Simulation summary

r²SCAN run on GaAs (F-43m), Ga vacancy at the Ga core of the Frank partial of vacancy type, b = 1/3⟨111⟩, line direction ⟨110⟩, stacking fault on (111), lowest-energy core structure found, one defect per 16.0 Å of dislocation line finished: core-centre distance of the minimum-energy site, charge -1 = 0.8 Å, excess Voronoi volume of its most stable site in the clean dislocation core, for charge state -1 = 9.4 %
r²SCAN run on GaN (P63mc), N vacancy at the perfect basal screw dislocation, Burgers vector 1/3⟨11-20⟩, line along ⟨11-20⟩, core structure: shuffle set, in the middle of a six-membered ring, one defect per 12.7 Å of line finished: core-centre distance of the minimum-energy site, charge +1 = 1.6 Å, excess Voronoi volume of its most stable site in the clean dislocation core, for charge state +1 = 2.6 %